- amorphous Ti44Hf32Y24 oxide: r²SCAN+rVV10 (remark: a learned potential made the glass) vibrational specific heat (harmonic, T = 100 K) 0.163 J g⁻¹ K⁻¹, vibrational specific heat (harmonic, T = 150 K) 0.253 J g⁻¹ K⁻¹, vibrational specific heat (harmonic, T = 200 K) 0.323 J g⁻¹ K⁻¹, vibrational specific heat (harmonic, T = 250 K) 0.376 J g⁻¹ K⁻¹, vibrational specific heat (harmonic, T = 300 K) 0.415 J g⁻¹ K⁻¹, vibrational specific heat (harmonic, T = 400 K) 0.464 J g⁻¹ K⁻¹
- amorphous Ti49Ge34Al17 oxide: r²SCAN+rVV10 (remark: a learned potential made the glass) vibrational specific heat (harmonic, T = 100 K) 0.226 J g⁻¹ K⁻¹, vibrational specific heat (harmonic, T = 150 K) 0.358 J g⁻¹ K⁻¹, vibrational specific heat (harmonic, T = 200 K) 0.465 J g⁻¹ K⁻¹, vibrational specific heat (harmonic, T = 250 K) 0.548 J g⁻¹ K⁻¹, vibrational specific heat (harmonic, T = 300 K) 0.612 J g⁻¹ K⁻¹, vibrational specific heat (harmonic, T = 400 K) 0.699 J g⁻¹ K⁻¹
- Zr0.47Al0.31Hf0.11Y0.11O0.804N0.658 glass: r²SCAN+rVV10 (remark: a learned potential made the glass) vibrational specific heat (harmonic, T = 100 K) 0.162 J g⁻¹ K⁻¹, vibrational specific heat (harmonic, T = 150 K) 0.256 J g⁻¹ K⁻¹, vibrational specific heat (harmonic, T = 200 K) 0.333 J g⁻¹ K⁻¹, vibrational specific heat (harmonic, T = 250 K) 0.391 J g⁻¹ K⁻¹, vibrational specific heat (harmonic, T = 300 K) 0.435 J g⁻¹ K⁻¹, vibrational specific heat (harmonic, T = 400 K) 0.492 J g⁻¹ K⁻¹
- amorphous Hf80Y11Ti9 oxide: r²SCAN+rVV10 (remark: a learned potential made the glass) vibrational specific heat (harmonic, T = 100 K) 0.124 J g⁻¹ K⁻¹, vibrational specific heat (harmonic, T = 150 K) 0.185 J g⁻¹ K⁻¹, vibrational specific heat (harmonic, T = 200 K) 0.234 J g⁻¹ K⁻¹, vibrational specific heat (harmonic, T = 250 K) 0.270 J g⁻¹ K⁻¹, vibrational specific heat (harmonic, T = 300 K) 0.297 J g⁻¹ K⁻¹, vibrational specific heat (harmonic, T = 400 K) 0.330 J g⁻¹ K⁻¹
- amorphous Fe63Ni23Hf14: DFT (r2SCAN) (remark: a learned potential made the glass) vibrational specific heat (harmonic, T = 100 K) 0.200 J g⁻¹ K⁻¹, vibrational specific heat (harmonic, T = 150 K) 0.260 J g⁻¹ K⁻¹, vibrational specific heat (harmonic, T = 200 K) 0.290 J g⁻¹ K⁻¹, vibrational specific heat (harmonic, T = 250 K) 0.306 J g⁻¹ K⁻¹, vibrational specific heat (harmonic, T = 300 K) 0.315 J g⁻¹ K⁻¹, vibrational specific heat (harmonic, T = 400 K) 0.325 J g⁻¹ K⁻¹
- amorphous Si50K30B13Na7 oxide: r²SCAN+rVV10 (remark: a learned potential made the glass; the cells have voids) vibrational specific heat (harmonic, T = 100 K) 0.350 J g⁻¹ K⁻¹, vibrational specific heat (harmonic, T = 150 K) 0.488 J g⁻¹ K⁻¹, vibrational specific heat (harmonic, T = 200 K) 0.597 J g⁻¹ K⁻¹, vibrational specific heat (harmonic, T = 250 K) 0.687 J g⁻¹ K⁻¹, vibrational specific heat (harmonic, T = 300 K) 0.761 J g⁻¹ K⁻¹, vibrational specific heat (harmonic, T = 400 K) 0.874 J g⁻¹ K⁻¹
- (Ta2O5)0.274(ZrO2)0.484(TiO2)0.242 glass: r²SCAN+rVV10 (remark: a learned potential made the glass) vibrational specific heat (harmonic, T = 500 K) 0.451 J g⁻¹ K⁻¹, vibrational specific heat (harmonic, T = 600 K) 0.467 J g⁻¹ K⁻¹
- (Ta2O5)0.53(Nb2O5)0.47 glass: r²SCAN+rVV10 (remark: a learned potential made the glass; the cells have voids) vibrational specific heat (harmonic, T = 500 K) 0.427 J g⁻¹ K⁻¹, vibrational specific heat (harmonic, T = 600 K) 0.443 J g⁻¹ K⁻¹